DFT results

Pt<sub>3</sub>Pd<sub>3</sub>Ag<sub>3</sub>In<sub>2</sub>Si in Cmm2
functional: LDA
density of states N(E) averaged over approximately E<sub>F</sub> ± 0.4 eV: 0.332 states/eV per atom

YTi<sub>2</sub>Ir<sub>2</sub> in Fmmm
functional: PBEsol
density of states N(E) averaged over approximately E<sub>F</sub> ± 0.4 eV: 0.876 states/eV per atom

Nb<sub>6</sub>RhAu in Pm-3
functional: LAK
density of states N(E) averaged over approximately E<sub>F</sub> ± 0.4 eV: 0.935 states/eV per atom

MnIr<sub>4</sub> in I4/m
functional: PBEsol
remark: not the ground state
density of states N(E) averaged over approximately E<sub>F</sub> ± 0.4 eV: 0.999 states/eV per atom
spin polarization P close to the Fermi level: 10.51 %
largest atomic spin magnetic moment: 2.052 μB

Nb<sub>3</sub>Mn<sub>2</sub>Pd in P4/mmm
functional: r2SCAN
density of states N(E) averaged over approximately E<sub>F</sub> ± 0.4 eV: 0.600 states/eV per atom

Fe2P-type Pt<sub>2</sub>Ge in P-62m
functional: HSE06
density of states N(E) averaged over approximately E<sub>F</sub> ± 0.4 eV: 0.171 states/eV per atom

ScPt<sub>2</sub>Zn in Fmmm
functional: HSE06
density of states N(E) averaged over approximately E<sub>F</sub> ± 0.4 eV: 0.251 states/eV per atom

SrFe2P2 in I4/mmm
functional: MS2
density of states N(E) averaged over approximately E<sub>F</sub> ± 0.4 eV: 0.556 states/eV per atom